Computed values

## copper cobalt tin selenide (space group C2), +3% biaxial strain in the (001) plane
DFT-PBE results
maximum site-projected spin moment: 2.078 Bohr magnetons
strain energy per atom: 12.64 meV atom⁻¹
mean biaxial stress (tension positive): 2.862 GPa

## fcc silver
LDA (VWN) results
remark: doubtful: it includes the strain energy of another functional's geometry
relative energy E_rel (reference: R-3m structure): -1.10 meV atom⁻¹

## CdZnTe2 (space group P-4m2)
AM05 results
volume: 32 Å^3/atom

## AlScAs2 (space group P4/mmm)
DFT-PBEsol results
average band velocity magnitude at EF: 5.920 10⁵ m/s
Hill-averaged shear modulus GH: 44.19 GPa
modulus of elasticity (Hill average): 113.4 GPa
single-crystal elastic constant C11: 155.4 GPa
single-crystal elastic constant C12: 73.61 GPa
single-crystal elastic constant C13: 40.03 GPa